Calculated properties

ZnS in P3m1 by r²SCAN shifted to the HSE06 gap → onset of direct absorption at 1 per μm 3.42 eV, calculated onset above band gap 0.03 eV, onset of direct absorption at 10 per μm 4.62 eV, direct absorption at 589 nm 0.00 per μm, efficiency of an ideal solar cell 0.5 μm thick by direct absorption 1.6 %
Sr6ScGa(BO3)6 in R-3 by r²SCAN shifted to the HSE06 gap → onset of direct absorption at 1 per μm 6.84 eV, calculated onset above band gap 0.11 eV, onset of direct absorption at 10 per μm 7.02 eV, direct absorption at 589 nm 0.00 per μm, efficiency of an ideal solar cell 0.5 μm thick by direct absorption 0.0 %
NaY2SbO6 in R3 by r²SCAN shifted to the HSE06 gap → onset of direct absorption at 1 per μm 5.47 eV, calculated onset above band gap 0.31 eV, onset of direct absorption at 10 per μm 6.01 eV, direct absorption at 589 nm 0.00 per μm, efficiency of an ideal solar cell 0.5 μm thick by direct absorption 0.0 %
InBiF6 in R-3 by r²SCAN shifted to the HSE06 gap+SOC → onset of direct absorption at 1 per μm 5.70 eV, calculated onset above band gap 0.41 eV, onset of direct absorption at 10 per μm 5.70 eV, direct absorption at 589 nm 0.00 per μm, efficiency of an ideal solar cell 0.5 μm thick by direct absorption 0.0 %
AcNaSe2 in I41/amd by r²SCAN+rVV10 shifted to the HSE06 gap → onset of direct absorption at 1 per μm 3.40 eV, calculated onset above band gap 0.35 eV, onset of direct absorption at 10 per μm 3.63 eV, direct absorption at 589 nm 0.00 per μm, efficiency of an ideal solar cell 0.5 μm thick by direct absorption 1.7 %
BePbF4 in I41/amd by r²SCAN shifted to the HSE06 gap+SOC → onset of direct absorption at 1 per μm 6.54 eV, calculated onset above band gap 0.14 eV, onset of direct absorption at 10 per μm 6.54 eV, direct absorption at 589 nm 0.00 per μm, efficiency of an ideal solar cell 0.5 μm thick by direct absorption 0.0 %
Y2CeCs3Se6 in C2/m by r²SCAN+rVV10 shifted to the HSE06 gap → onset of direct absorption at 1 per μm 3.29 eV, calculated onset above band gap 0.58 eV, onset of direct absorption at 10 per μm 5.06 eV, direct absorption at 589 nm 0.00 per μm, efficiency of an ideal solar cell 0.5 μm thick by direct absorption 1.3 %
VP4O12 in Pbcn by r²SCAN+U shifted to the HSE06 gap → onset of direct absorption at 1 per μm 3.10 eV, calculated onset above band gap 0.16 eV, onset of direct absorption at 10 per μm 4.05 eV, direct absorption at 589 nm 0.00 per μm, efficiency of an ideal solar cell 0.5 μm thick by direct absorption 2.1 %
sanguite (CuKCl3) by r²SCAN shifted to the HSE06 gap → onset of direct absorption at 1 per μm 2.99 eV, calculated onset above band gap 0.01 eV, onset of direct absorption at 10 per μm 3.04 eV, direct absorption at 589 nm 0.00 per μm, efficiency of an ideal solar cell 0.5 μm thick by direct absorption 3.9 %
AlFeBi2O6 in R3 by r²SCAN+U shifted to the HSE06 gap → onset of direct absorption at 1 per μm 3.53 eV, calculated onset above band gap 0.14 eV, onset of direct absorption at 10 per μm 3.66 eV, direct absorption at 589 nm 0.00 per μm, efficiency of an ideal solar cell 0.5 μm thick by direct absorption 1.1 %
HfBaLi2Cl8 in C2/m by r²SCAN+rVV10 shifted to the HSE06 gap → onset of direct absorption at 1 per μm 5.19 eV, calculated onset above band gap 0.39 eV, onset of direct absorption at 10 per μm 5.53 eV, direct absorption at 589 nm 0.00 per μm, efficiency of an ideal solar cell 0.5 μm thick by direct absorption 0.0 %
C11H17CdCl2N3 in P-1 by r²SCAN+rVV10 shifted to the HSE06 gap → onset of direct absorption at 1 per μm 3.90 eV, calculated onset above band gap 0.34 eV, onset of direct absorption at 10 per μm 4.35 eV, direct absorption at 589 nm 0.00 per μm, efficiency of an ideal solar cell 0.5 μm thick by direct absorption 0.4 %
AmB4O7 in Pmn21 by r²SCAN shifted to the HSE06 gap → onset of direct absorption at 1 per μm 3.90 eV, calculated onset above band gap 0.15 eV, onset of direct absorption at 10 per μm 4.42 eV, direct absorption at 589 nm 0.00 per μm, efficiency of an ideal solar cell 0.5 μm thick by direct absorption 0.1 %
Rb2OsF8 in Imm2 by r²SCAN shifted to the HSE06 gap → onset of direct absorption at 1 per μm 6.05 eV, calculated onset above band gap 2.81 eV, onset of direct absorption at 10 per μm 6.16 eV, direct absorption at 589 nm 0.00 per μm, efficiency of an ideal solar cell 0.5 μm thick by direct absorption 0.2 %
NaK2BrF2 in P4/mmm by r²SCAN shifted to the HSE06 gap → onset of direct absorption at 1 per μm 6.06 eV, calculated onset above band gap 0.07 eV, onset of direct absorption at 10 per μm 6.73 eV, direct absorption at 589 nm 0.00 per μm, efficiency of an ideal solar cell 0.5 μm thick by direct absorption 0.0 %
RbCeSiS4 in P21 by r²SCAN+rVV10 shifted to the HSE06 gap → onset of direct absorption at 1 per μm 3.60 eV, calculated onset above band gap 0.03 eV, onset of direct absorption at 10 per μm 5.58 eV, direct absorption at 589 nm 0.00 per μm, efficiency of an ideal solar cell 0.5 μm thick by direct absorption 0.6 %
CuLi5F8 in R-3m by r²SCAN shifted to the HSE06 gap → onset of direct absorption at 1 per μm 3.84 eV, calculated onset above band gap 0.25 eV, onset of direct absorption at 10 per μm 4.08 eV, direct absorption at 589 nm 0.00 per μm, efficiency of an ideal solar cell 0.5 μm thick by direct absorption 0.2 %
Mn2CrSbO6 in P21/c by r²SCAN+U shifted to the HSE06 gap → onset of direct absorption at 1 per μm 3.74 eV, calculated onset above band gap 0.20 eV, onset of direct absorption at 10 per μm 4.90 eV, direct absorption at 589 nm 0.00 per μm, efficiency of an ideal solar cell 0.5 μm thick by direct absorption 0.4 %
BiYO2I2 in P4mm by r²SCAN+rVV10 shifted to the HSE06 gap → onset of direct absorption at 1 per μm 3.14 eV, calculated onset above band gap 0.49 eV, onset of direct absorption at 10 per μm 4.11 eV, direct absorption at 589 nm 0.00 per μm, efficiency of an ideal solar cell 0.5 μm thick by direct absorption 2.6 %
C4H9FNO3P in P212121 by r²SCAN+rVV10 shifted to the HSE06 gap → onset of direct absorption at 1 per μm 7.68 eV, calculated onset above band gap 0.25 eV, onset of direct absorption at 10 per μm 8.26 eV, direct absorption at 589 nm 0.00 per μm, efficiency of an ideal solar cell 0.5 μm thick by direct absorption 0.0 %
C6H8CoO4 in P2/c by r²SCAN+rVV10 shifted to the HSE06 gap → onset of direct absorption at 1 per μm 5.22 eV, calculated onset above band gap 0.03 eV, onset of direct absorption at 10 per μm 5.68 eV, direct absorption at 589 nm 0.00 per μm, efficiency of an ideal solar cell 0.5 μm thick by direct absorption 0.0 %
SnNa2Si2O7 in P-1 by r²SCAN shifted to the HSE06 gap → onset of direct absorption at 1 per μm 6.27 eV, calculated onset above band gap 0.63 eV, onset of direct absorption at 10 per μm 7.12 eV, direct absorption at 589 nm 0.00 per μm, efficiency of an ideal solar cell 0.5 μm thick by direct absorption 0.0 %
Cd3Cs2Cl8 in C2/m by r²SCAN+rVV10 shifted to the HSE06 gap → onset of direct absorption at 1 per μm 5.38 eV, calculated onset above band gap 0.35 eV, onset of direct absorption at 10 per μm 6.14 eV, direct absorption at 589 nm 0.00 per μm, efficiency of an ideal solar cell 0.5 μm thick by direct absorption 0.0 %
C10H14DyN3O10 in P-1 by r²SCAN+rVV10 shifted to the HSE06 gap (remark: 4f levels left out) → onset of direct absorption at 1 per μm 3.59 eV, calculated onset above band gap 0.09 eV, onset of direct absorption at 10 per μm 5.28 eV, direct absorption at 589 nm 0.00 per μm, efficiency of an ideal solar cell 0.5 μm thick by direct absorption 0.8 %